DFT results

crystal; symmetry; case; experimental value; theory; remark; calculated band gap [eV]
hexagonal TiSTe; P-6m2, #187; -; -; HSE06 hybrid DFT; -; 0.00
monoclinic ordered Hf₀.₂₅Ti₀.₇₅Si; Pm, #6; +1.2% uniaxial strain along [001]; -; DFT (PBE); -; 0.00
trigonal LiBaGaF₆; P312, #149; -; -; HSE06@PBE; -; 8.33
tetragonal Li₂ZnOSe; P4/mmm, #123; +1.2% uniaxial strain along [100]; -; PBE0; -; 1.87
orthorhombic Sb₂O₃; Fdd2, #43; -; Sb2O3 (phase not stated): band gap = 4.2 eV; DFT (PBEsol); -; 2.85
NaBiTe2; I41/amd; +2.25% shear strain between [110] and [001]; -; DFT (PBEsol); doubtful: the cells may differ in a second way, such as a distortion that only some of them made, so their differences needn't come from the stated change; 0.42
orthorhombic KLaTi₂O₆; Pmm2, #25; -; -; DFT (PBEsol); -; 1.85
orthorhombic ZnSiN₂; -; -1.5% uniaxial strain along [010]; -; HSE06@PBE; -; 4.75
orthorhombic AlBN₂; Pmm2, #25; at 1.5 GPa; -; r2SCAN+rVV10; -; 3.22
orthorhombic HfSn₂SiO₈; Cmmm, #65; +3% biaxial strain in the (001) plane; -; DFT (PBEsol); -; 1.85
BiAs₅Se₂Te₇; -; atomically thin sheet, on the lattice of BiSb5Se2Te7; -; HSE06 hybrid DFT; -; 0.73
Ag2Cd; I4/mmm; -1.5% biaxial strain in the (001) plane; -; r2SCAN meta-GGA; -; 0.00